* LiAg$_2$PbF$_8$ in P1: DFT (r2SCAN) effective mass of electrons 4.00 mₑ
* MgCo3FeO8 in C2/m: r²SCAN+U effective mass of electrons 8.80 mₑ
* FeCl$_6$ in P-1: r²SCAN+U+rVV10 effective mass of electrons 3.00 mₑ
* CaY$_3$Ti$_4$O$_{12}$ in P1: r²SCAN+U effective mass of electrons 5.40 mₑ
* CsKBiF$_6$ in P-31c: DFT (r2SCAN) effective mass of electrons 35.00 mₑ
* MnInSn$_2$S$_5$ in P2$_1$: r²SCAN+rVV10 effective mass of electrons 2.90 mₑ
* CsV4S8 in C2: DFT (r2SCAN) effective mass of electrons 1.50 mₑ
* Ba$_7$Bi(BO$_3$)$_6$ in R-3: DFT (r2SCAN) effective mass of electrons 21.00 mₑ
* Co$_2$MnO$_6$ in C2/m: r²SCAN+U+rVV10 effective mass of electrons 3.90 mₑ
* TiF2 in Pc: r²SCAN+U+rVV10 effective mass of electrons 2.20 mₑ
* TlPdTc$_2$O$_8$ in P-1: DFT (r2SCAN) effective mass of electrons 1.70 mₑ
* In$_2$CrSnBr$_6$ in P-1: r²SCAN+U+rVV10 effective mass of electrons 1.20 mₑ
* Hg$_3$VO$_2$F$_6$ in C2/m: r²SCAN+U+rVV10 effective mass of electrons 1.20 mₑ
* CaAg$_2$F$_6$ in P-1: r²SCAN+rVV10 effective mass of electrons 32.00 mₑ
* Ba$_6$Ge$_2$N in P2$_1$/c: DFT (r2SCAN) effective mass of electrons 1.20 mₑ
* Ca5TaN4F2 in Amm2: DFT (r2SCAN) effective mass of electrons 1.10 mₑ
* TlFe2AuCl8 in P-1: r²SCAN+U+rVV10 effective mass of electrons 35.00 mₑ
* Cu2MnBr8 in P-1: r²SCAN+U+rVV10 effective mass of electrons 4.40 mₑ
* MnOF2 in P21/c: r²SCAN+U effective mass of electrons 4.30 mₑ
* TaSe$_4$Cl$_6$ in P-1: r²SCAN+rVV10 effective mass of electrons 4.30 mₑ
* UPb₂Cl₈ in C2/m, #12: r²SCAN+rVV10 effective mass of electrons 14.00 mₑ
* AuPuF$_6$ in P-1: DFT (r2SCAN) effective mass of electrons 14.00 mₑ